Simulation summary

With HSE06 ΔSCF on r2SCAN+rVV10 geometries, we obtain for a Cl atom (bonded to Hf of the surface) of reacted WCl6 (split into Cl5W (on Hf and O) and Cl (on Hf)) on hydroxylated monoclinic HfO2(-111), with 2.3 terminal OH and 2.3 bridging OH per nm² (coverage 0.76 per nm²) (remark: its lab check passed, but had no case like this; other products may be lower) an EB(Cl 2p3/2) (adsorbate-free surface E_vac = 0, calibrated to one experimental line) of 202.73 eV.